Computed values

Crystal; Space group; Case; Method; Result
Au₆RuHf₂; No. 12; (0 0 1) surface, 18.5 Å thick layer; r2SCAN; "mean distance to the nearest neighbour 2.774 Å; distance between the film's outermost nuclei 16.83 Å; shortest distance between two atoms 2.586 Å"
InCuAuY; -; thin film exposing the (110) face, thickness ≈ 10 Å, Pt substituted for the outermost Au; PBEsol; "mean distance to the nearest neighbour 2.770 Å; height between the outermost atoms 7.960 Å; distance from a replaced site to the nearest atom of the rest of the film 2.710 Å"
PdScP; No. 62; (0 1 0) surface, 7.6 Å thick layer; r2SCAN; "mean distance to the nearest neighbour 2.478 Å; distance between the film's outermost nuclei 5.838 Å; shortest distance between two atoms 2.346 Å"
PtPd5Ag4; P4/mmm; (110) surface, 3.9 Å film; r2SCAN; "mean distance to the nearest neighbour 2.735 Å; distance between the film's outermost nuclei 2.018 Å; shortest distance between two atoms 2.670 Å"
Cd2Hg2ZnS5; I-4m2; (100) surface, 4.0 Å film; HSE06; "mean distance to the nearest neighbour 2.403 Å; distance between the film's outermost nuclei 3.405 Å; shortest distance between two atoms 2.261 Å"
CuCaAs; No. 187; (112̄0) surface, 6.1 Å thick layer; r2SCAN; "mean distance to the nearest neighbour 2.509 Å; distance between the film's outermost nuclei 4.370 Å; shortest distance between two atoms 2.291 Å"
MgSiPAs; No. 9; (0 1 0) surface, 8.3 Å thick layer; HSE06; "mean distance to the nearest neighbour 2.336 Å; distance between the film's outermost nuclei 7.077 Å; shortest distance between two atoms 2.225 Å"
CdPb₂O₂I₂; No. 12; two-dimensional crystal, thickness 1 layer; r²SCAN+rVV10; "mean distance to the nearest neighbour 2.459 Å; height between the outermost atoms 4.494 Å; lattice constant a 4.004 Å; lattice constant b 12.52 Å"
HgGeSe; No. 31; (1 1 0) surface, 16.6 Å thick layer; PBEsol; "mean distance to the nearest neighbour 2.673 Å; distance between the film's outermost nuclei 14.60 Å; shortest distance between two atoms 2.458 Å"
K₂Se₅; No. 12; (1 1 0) surface, 12.3 Å thick layer; HSE06; "mean distance to the nearest neighbour 2.620 Å; distance between the film's outermost nuclei 10.32 Å; shortest distance between two atoms 2.347 Å"
V3Mo2; R-3m; (11-20) surface, 6.3 Å film; r2SCAN; "mean distance to the nearest neighbour 2.555 Å; distance between the film's outermost nuclei 4.221 Å; shortest distance between two atoms 2.540 Å"
Pt₃Hf₂Mg₂; No. 166; (101̄1) surface, 7.8 Å thick layer; r2SCAN; "mean distance to the nearest neighbour 2.612 Å; distance between the film's outermost nuclei 6.694 Å; shortest distance between two atoms 2.561 Å"
Sc5SeS5; P-1; (010) surface, 16.4 Å film; r2SCAN; "mean distance to the nearest neighbour 2.530 Å; distance between the film's outermost nuclei 15.10 Å; shortest distance between two atoms 2.418 Å"
Th₂NBiO; No. 119; (1 0 0) surface, 4.1 Å thick layer; PBEsol; "mean distance to the nearest neighbour 2.408 Å; distance between the film's outermost nuclei 3.497 Å; shortest distance between two atoms 2.175 Å"
YTaN2O; Pmc21; (010) surface, 18.4 Å film; HSE06; "mean distance to the nearest neighbour 2.021 Å; distance between the film's outermost nuclei 16.78 Å; shortest distance between two atoms 1.886 Å"
YbCsI₃; No. 62; (1 0 0) surface, 8.6 Å thick layer; r2SCAN; "mean distance to the nearest neighbour 3.186 Å; distance between the film's outermost nuclei 7.865 Å; shortest distance between two atoms 2.978 Å"
WCo; P63/mmc; (10-10) surface, 8.3 Å film; r2SCAN; "mean distance to the nearest neighbour 2.408 Å; distance between the film's outermost nuclei 6.990 Å; shortest distance between two atoms 2.148 Å"
Al₂YbGe₂; No. 164; (0001) surface, 20.2 Å thick layer; r2SCAN; "mean distance to the nearest neighbour 2.596 Å; shortest distance between two atoms 2.442 Å"
YNbO4; P2/c; (010) surface, 5.4 Å film; PBEsol; "mean distance to the nearest neighbour 1.901 Å; distance between the film's outermost nuclei 4.622 Å; shortest distance between two atoms 1.838 Å"
Mo₂V₆Nb; -; thin film exposing the (001) face, roughly 9 angstroms thick, using the ordered phase's crystallographic axes, outermost vanadium atoms replaced by tantalum; PBEsol; "mean distance to the nearest neighbour 2.582 Å; height between the outermost atoms 7.745 Å; distance from a replaced site to the nearest atom of the rest of the film 2.583 Å"
V₂Ti₂ZrN₅; No. 139; (1 1 0) surface, 6.4 Å thick layer; r2SCAN; "mean distance to the nearest neighbour 2.039 Å; distance between the film's outermost nuclei 4.561 Å; shortest distance between two atoms 1.948 Å"
Sr2TaO4; I4/mmm; (100) surface, 4.0 Å film; r2SCAN; "mean distance to the nearest neighbour 2.050 Å; distance between the film's outermost nuclei 3.785 Å; shortest distance between two atoms 1.798 Å"
Al₂IrHf; No. 63; (0 1 0) surface, 9.6 Å thick layer; r2SCAN; "mean distance to the nearest neighbour 2.552 Å; distance between the film's outermost nuclei 7.535 Å; shortest distance between two atoms 2.492 Å"
AgPt₂Mg₆; No. 164; (101̄1) surface, 14.4 Å thick layer; r2SCAN; "mean distance to the nearest neighbour 2.708 Å; distance between the film's outermost nuclei 14.04 Å; shortest distance between two atoms 2.635 Å"